Q: What does HSE06 give for the Al–La complex (Al_{Hf}–La_{Hf}) in monoclinic HfO2 (charge -1, spin 1/2, about C1 symmetry, nucleus: La with 8 O at 2.23 to 3.26 Å, part of the defect, 2.47 Å from the atom with the most spin) (remark: this charge is never the stable one; the isotropic part lacks core polarization)?
A: The isotropic hyperfine constant a_iso of ¹³⁹La is 86.1 MHz and the axial component T of the ¹³⁹La A-tensor (A∥ = a_iso + 2T) is 20.5 MHz.